{"compound": "amorphous InGaZnO4 (cooled at 3 K/ps)", "system": "Zn atom (bonded to 5 O at 1.93 to 2.25 Å), defect-free, quenched sample 5", "method": "HSE06 on r2SCAN geometries", "remark": "such values missed their lab check; a learned potential made the glass", "zinc-67 quadrupolar coupling C_Q [MHz]": -6.6}